Computed values

With DFT (LDA), we obtain for a (010)-oriented orthorhombic nickel monogermanide surface (space group Pnma) (6.9 Å thick film) (remark: doubtful: it includes the strain energy of another functional's geometry) a surface energy of 1.80 J/m².
With hybrid DFT (HSE06), we obtain for a (101̄0)-oriented rhombohedral Al₂PtSr surface (space group R3̄m) (9.9 Å thick film) (remark: doubtful: it includes the strain energy of another functional's geometry) a surface energy of 1.20 J/m².
With DFT (PBEsol), we obtain for the (001) surface of NbSi (space group P213) (7.5 Å film) a surface energy of 2.13 J/m².
With PET-OMAD-S (machine-learned potential), we obtain for a (112̄0)-oriented hexagonal C₂GeNb₄Sb surface (space group P6̄m2) (6.5 Å thick film) a surface energy of 2.20 J/m².